Computed values

We ran transition-state theory on ωB97M-V//r2SCAN+rVV10 on the reaction Mo(CO)6 → Mo(CO)5* + CO (neutral ligand's displacement) on hydroxylated monoclinic HfO2(-111), with 2.3 terminal OH and 2.3 bridging OH per nm² (1.31 nm² cell) (remark: not checked against measurements; a more strongly bound state lies off this path; the barrier may be largely the molecule's release from another site) and found that its log10 of the rate constant of crossing the barrier in s⁻¹ (from the adsorbed state, 100 °C) is -3.6, its log10 of the rate constant of crossing the barrier in s⁻¹ (from the adsorbed state, 200 °C) is -0.1, its log10 of the rate constant of crossing the barrier in s⁻¹ (from the adsorbed state, 300 °C) is 2.1 and its log10 of the rate constant of crossing the barrier in s⁻¹ (from the adsorbed state, 400 °C) is 3.7.

When α-PbO2-type TiO2 with 2 Sb for Ti and 2 N for O in 8 formula units (lowest arrangement found, stress-free) is calculated with HSE06 on r2SCAN+rVV10 geometries (remark: the same calculation in r2SCAN+rVV10 missed its lab check; these methods wrongly put other TiO2 phases below rutile; the α-PbO2-type cell's phonons weren't tested), the energy relative to the rutile phase is -12.3 meV per formula unit.

When a free-standing 0.88 nm thick (111) film of cubic rhodium (#225) (4-atomic-layer film with current flowing along [10-1] at 300 K) is calculated with r2SCAN (remark: not checked against measurements; its moments are unsure), the ballistic conductance per width is 21.4 G₀/nm, the ballistic conductance per cross-sectional area is 1.89 ×10¹⁵ S/m², the ratio to the bulk's ballistic conductance per area is 0.817 and the ratio to the bulk's conductivity (at the same constant relaxation time) is 0.704.

We ran r2SCAN on r2SCAN+rVV10 geometries on an N atom (in C6H18N3Ti; bonded to 2 C and Ti, and to Ru of the surface; one of 2 alike) of the adsorbed product of the step Ti(NMe2)4 → Ti(NMe2)3* + NMe2* on bare (0001)-oriented ruthenium surface (surface coverage 0.99 nm⁻²) (remark: the product may have lower forms) and found that its Bader charge of N (ground state) is -1.21 e, its Bader charge of N (with the core hole, counting its charge) is -1.19 e and its adsorbate's gain of Bader electrons with the core hole (which overstates the charge transfer) is 0.71.

We ran r2SCAN on zinc-blende SiC (3C, F-43m) containing 7.6×10²⁰ Bi atoms/cm³ in place of 1.56% of the Si atoms (neutral dopants in a periodic supercell, undoped r2SCAN lattice parameters, without SOC) (remark: not checked against measurements) and found that its Fermi level above the conduction band edge is 0.412 eV.

We ran ωB97M-V//r2SCAN+rVV10 on the etch step *La + *OH + HBr(g) → *La-Br + H2O(g) (HBr turning OH into H2O) on hydroxylated hexagonal La2O3(0001), with 10.0 OH per nm² (cell area 1.20 nm²) (remark: not checked against measurements; a better way to the gas may need less; the surface has many forms, and lower ones may exist; the surface is metastable, as it has a lower form) and found that its desorption energy of the gaseous product is 0.28 eV.

We ran scalar-relativistic LDA on an isolated pair of neutral Zr and La atoms (lowest electronic state found, relative to the separate atoms) (remark: not checked against measurements) and found that its interaction energy (2.4 Å apart) is -4.392 eV.

When an In atom (bonded to 5 O; 3.45 Å from the defect) at an O vacancy holding two H (charge 0; as two H on metals; the missing O was bonded to 1 In, 2 Ga and 1 Zn; nearest metals Zn at 1.9 Å, Ga at 2.0 Å, In at 2.2 Å, Ga at 3.0 Å and Ga at 3.2 Å) in amorphous In-Ga-Zn-O (In:Ga:Zn = 1:2:1) is calculated with LAK on r2SCAN geometries (remark: such values missed their lab check, which had only other elements; a learned potential made the glass; includes a lasting rearrangement of the glass; the sign means little, as η is near 1), the quadrupole coupling C_Q of ¹¹⁵In is -286 MHz.

When the fcc Ir(111)/Ir(111) interface with 12.1 × 10¹⁴ C atoms/cm² between the two sides (sequence from the lowest layer up, close-packed rows parallel, top and bottom leads aligned) is calculated with PBEsol + Landauer transport (remark: the same calculation in r2SCAN missed its lab check on sharp joins of pure metals; an idealized interface; a lower structure may exist), the specific resistance is 1.27 fΩ m², the mean electron reflection probability is 70.6 % and the Landauer conductance per area is 0.5572 ×10¹⁵ S/m².

When an isolated system of one neutral phosphorus atom and one neutral lead atom (lowest-lying state found, unrestricted orbitals) is calculated with scalar-relativistic r2SCAN, the net number of unpaired spins (0.3 Å apart) is 3, the net number of unpaired spins (0.35 Å apart) is 3, the net number of unpaired spins (0.4 Å apart) is 3, the net number of unpaired spins (0.45 Å apart) is 3, the net number of unpaired spins (0.5 Å apart) is 3 and the net number of unpaired spins (0.6 Å apart) is 1.

When O-site F in amorphous Ga-Zn mixed oxide ([Ga]:[Zn] = 2:1) (charge -1, as a fluoride ion, with two electrons trapped near it, with F bonded to Ga at 1.87 Å, Ga at 2.30 Å) is calculated with r2SCAN (remark: a learned potential made the glass), the highest harmonic wavenumber of the defect's atoms, with the host held is 429 cm-1 and the Bader charge of that F is -0.80 e.

We ran CCSD(T)//ωB97X-D3(BJ) on the gas-phase dissociative ionization e⁻ + Zn(OiPr) → Zn + OiPr⁺ (rearranged) + 2 e⁻ (remark: not checked against measurements) and found that its thermochemical threshold energy at 0 K is 7.10 eV.

We ran r2SCAN + transition-state theory on H interstitial in an amorphous Ga-Zn mixed oxide (Ga:Zn = 1:2 by moles of metal) (156-atom supercell, sample 3) (remark: a learned potential made the glass; not checked against measurements) and found that its ratio of the proton's diffusivity to the deuteron's (at 100 °C) is 2.4, its ratio of the proton's diffusivity to the deuteron's (at 200 °C) is 2.0, its ratio of the proton's diffusivity to the deuteron's (at 300 °C) is 1.8 and its ratio of the proton's diffusivity to the deuteron's (at 400 °C) is 1.6.

We ran r2SCAN ΔSCF on HSE06 geometries on a Si atom (bonded to 4 Si at 2.34 to 2.37 Å; 2.6 Å from the defect's centre; 7.5 Å into the Si from the interface) at interstitial H (charge -1; 7.9 Å into the Si from the interface) in a stack of Si<sub>4</sub>O<sub>5</sub>N<sub>2</sub>/Si(001) stack (remark: atoms' shifts narrowly missed their lab check; one small model of the interface; the frozen core made Si's shifts 12% too large in test molecules) and found that its core-level Si 2p binding-energy shift (relative to the same atom without the defect) is -0.60 eV.

When AlCl3 on the Co(0001) surface covered by one monolayer of H occupying fcc threefold hollows (adsorbed as the whole molecule, 1.19 per square nanometre) is calculated with vdW-DF2 (remark: not checked against measurements), the adsorption energy (against half a free Al2Cl6 molecule) is 0.06 eV.

When the gas-phase reaction CH3CH2OH + Si(OCH3)(OSiH3)3 → Si(OH)(OSiH3)3 + CH3CH2OCH3 (second reactant: a molecular model of a methoxy group; surface modeled: silica) is calculated with ωB97X-D3(BJ), the reaction entropy at 298 K and 1 bar is -2.4 J/(mol K) and the zero-point contribution to the reaction enthalpy is -0.8 kJ/mol.

When wurtzite Ga<sub>0.75</sub>Sc<sub>0.25</sub>N with charge-compensating vacancies on 2.08% of cation sites and 2.08% of N sites (σ = 0, single SQS configuration, Ga<sub>35</sub>Sc<sub>12</sub>N<sub>47</sub>) is calculated with r2SCAN (remark: not checked against measurements), the static permittivity perpendicular to c (at fixed strain) is 10.52 and the static permittivity along c (at fixed strain) is 12.71.

When cleavage through a sheet of interstitial H in the (110) plane of cubic indium phosphide (#216) (In and P outermost on both fracture surfaces, cleaved across a 2.09 Å interplanar gap, 8.11 H atoms/nm² in the plane (2 per primitive planar cell), neutral supercell) is calculated with HSE06 on r2SCAN geometries (remark: not checked against measurements; the guests' form in the crystal is probably only metastable), the change in the relaxed work of separation per H atom (its segregation energy from the crystal to the new surface, negative if it embrittles) is -0.73 eV, the relative change in the relaxed work of separation (from the pure crystal's) is -69.4 % and the relaxed work of separation (both faces together) is 0.417 J/m².

We ran transition-state theory on rev-vdW-DF2//r2SCAN+rVV10 on the reaction O-H* + HfCp2Me2 → O-Hf(C5H5)2Me* + CH4 (HfCp2Me2 = bis(cyclopentadienyl)dimethylhafnium) at a full inhibitor layer of butylphosphonic acid (bound by BuPO3H2 + OH* → PC4H10O3* + H2O; 3.4 per nm²) on amorphous SiO2 with 4.1 OH per nm² (1.45 nm² cell, gas at 10 Pa) (remark: not checked against measurements; from a constrained structure, not a true saddle; one patch of a glass that a learned potential made; the final products' energy is unknown; the slab has a lower form; with estimated vibrations) and found that its log10 of the net rate per site in s⁻¹, ignoring competing reactions (150 °C) is -36.9, its log10 of the net rate per site in s⁻¹, ignoring competing reactions (250 °C) is -30.2 and its log10 of the net rate per site in s⁻¹, ignoring competing reactions (350 °C) is -25.6.

We ran r2SCAN on Mo-doped SnO<sub>2</sub> (P42/mnm, 2.08% of Sn sites substituted, 5.7×10²⁰ cm⁻³) (neutral dopants in a periodic supercell, undoped r2SCAN lattice parameters, without SOC) (remark: not checked against measurements; dopant states pin the Fermi level, so the carrier count is an estimate) and found that its computed mean energy of the majority-spin impurity band in the gap (above the valence band edge) is 1.27 eV, its computed bottom of the majority-spin impurity band in the gap (above the valence band edge) is 1.26 eV, its computed top of the majority-spin impurity band in the gap (above the valence band edge) is 1.27 eV, its filling of the majority-spin impurity band in the gap is 100 %, its share on Mo of the majority-spin impurity band in the gap is 76 % and its share on Mo's neighbors of the majority-spin impurity band in the gap is 8 %.

When the Rh2Si-terminated MnP-type RhSi(101) / 7.7 O atoms per nm² / Rh2Si-terminated MnP-type RhSi(101) junction (listed from the bottom up, close-packed rows parallel, the two leads twinned) is calculated with PBEsol + Landauer transport (remark: the same calculation in r2SCAN missed its lab check on sharp joins of pure metals; an idealized interface; may not be converged; sensitive to the cell, as the crystal has few channels; a lower structure may exist), the specific resistance is 14.0 fΩ m², the mean electron reflection probability is 71.7 % and the Landauer conductance per area is 0.05125 ×10¹⁵ S/m².

When an interstitial H2O (molecular or as 2 OH) in a-In-Ga-Zn-O with In:Ga:Zn = 1:3:6 (at a site beside a void where it rests at charge 0 as two hydroxyls, with O bonded to Ga at 1.93 Å, Zn at 2.18 Å, In at 2.28 Å, and O bonded to Zn at 2.00 Å, Zn at 2.08 Å, Ga at 2.12 Å, Fermi level at the conduction band minimum, against water vapour) is calculated with DD-PBE0 (remark: a learned potential made the glass; not checked against measurements, and a related check on crystals missed; without dispersion; one site in one model), the formation energy (charge 0) is -0.82 eV.

When SiCl4 adsorbed on diamond(100)-(2×1), with one H on each dimer atom (coverage 0.99 per nm², intact) is calculated with CCSD(T)-corrected RPA+rSE//r2SCAN+rVV10 (remark: not checked against measurements; the cluster correction is less sure than usual), the adsorption energy (negative if bound) is -0.32 eV.

We ran RPBE on r2SCAN geometries on slip by 1/3[1-100] on (0001) in Zr (P63/mmc) (under 2% compressive biaxial strain in the plane) (remark: not checked against measurements) and found that its unstable stacking fault energy (relaxed only along the normal) is 262 mJ/m² and its fault energy after the whole slip (relaxed only along the normal) is 215 mJ/m².

We ran rev-vdW-DF2//r2SCAN+rVV10 on EtOH adsorbed on bare rutile TiO2(110) (adsorbed as the whole molecule, 0.87 per square nanometre) (remark: depends on the slab's thickness) and found that its adsorption energy (negative if bound) is -1.28 eV.

We ran r2SCAN-D4//ωB97X-D3(BJ) on gaseous AlCl2(NEtMe) (name: dichloro(ethylmethylamido)aluminium) (remark: not checked against measurements) and found that its adiabatic ionization energy is 8.03 eV, its adiabatic electron affinity is 0.84 eV and its anion vertical detachment energy is 1.88 eV.

When a substitutional C impurity at the B site (C<sub>B</sub>) in cubic boron nitride (charge 0, spin 1/2, about C3v symmetry, nucleus: N with 1 C at 1.46 Å and 3 B at 1.56 to 1.60 Å, 1.46 Å from the atom with the most spin, mean of 3 alike) is calculated with HSE06 (remark: this charge is never the stable one), the principal ¹⁴N hyperfine value (smallest in size) is -3.02 MHz, the principal ¹⁴N hyperfine value (middle in size) is -5.42 MHz, the principal ¹⁴N hyperfine value (largest in size) is -6.13 MHz and the core-polarization part of the isotropic ¹⁴N hyperfine coupling is 0.72 MHz.

When N-substituted 2H-WSe<sub>2</sub> (P63/mmc, 2.08% of Se replaced, N_N = 6.7×10²⁰ cm⁻³) (layered bulk crystal, periodic neutral dopants, pristine r2SCAN+rVV10 cell, no SOC) is calculated with TASK on r2SCAN+rVV10 geometries (remark: not checked against measurements; its carriers are neither clearly free nor bound), the shift on doping of the lowest level into which the conduction band edge splits (minority spin) is 0.004 eV, the spectral weight of the lowest level into which the conduction band edge splits (minority spin) is 40 %, the shift on doping of the second-lowest level into which the conduction band edge splits (minority spin) is 0.104 eV and the spectral weight of the second-lowest level into which the conduction band edge splits (minority spin) is 45 %.

We ran DD-RSH-CAM on a substitutional C impurity at the S site (C<sub>S</sub>) in 1T-hafnium disulfide (#164) and found that its distance from the C atom to its nearest neighbour, Hf (charge -2) is 2.07 Å and its displacement of the C atom from the lattice site (charge -2) is 0.50 Å.

We ran HISS on an O vacancy holding one H in amorphous Ga-Zn oxide (Ga:Zn = 1:5) (mean over sites) (remark: a learned potential made the glass; not checked against measurements) and found that its reaction energy per H of filling the vacancy from H2 gas (negative if favourable) (charge 0 when empty and +1 when filled, Fermi level at the conduction band minimum) is -0.07 eV and its reaction energy per H of filling the vacancy from H2 gas (negative if favourable) (charge +2 when empty and +1 when filled, Fermi level at the conduction band minimum) is -1.58 eV.

We ran PBE0-D3(BJ)//ωB97X-D3(BJ) on gaseous RuMe⁻ (triplet, anion of: methylruthenium) and found that its electronic energy of the quintet relative to the triplet is 0.33 eV.

We ran ωB97X-D3(BJ) on gaseous WPhF5⁺ (doublet, rearranged, cation of: pentafluoro(phenyl)tungsten) and found that its shortest W-C distance is 3.132 Å and its shortest W-F distance is 1.801 Å.